{"formula": "Ta4Co6RhCu", "sg": "Cm", "xc": "DFT (PBEsol)", "shortest Co–X distance (X in the first shell) [Å]": 2.321, "longest center-to-vertex distance in the Co coordination polyhedron [Å]": 2.923}
{"formula": "WGeSi", "sg": "I4mm", "xc": "DFT (PBE)", "C13 [GPa]": 88.18, "C33 [GPa]": 390.9, "C44 [GPa]": 159.7, "VRH Poisson's ratio": 0.181, "longitudinal acoustic velocity (polycrystalline average) [km/s]": 5.990, "transverse wave speed c_T in a polycrystalline solid [km/s]": 3.737}
{"formula": "ordered Ba0.5Sr0.5ZrO3", "sg": "Amm2", "xc": "DFT (PBEsol)", "remark": "doubtful", "directionally averaged hole effective mass (harmonic mean) [m0]": 1.301}
{"formula": "CaCuP", "sg": "P63/mmc", "case": "cell parameters taken from SrCuP", "xc": "DFT (PBE)", "density of states N(E) averaged over approximately E_F ± 0.2 eV [states/eV per atom]": 0.154}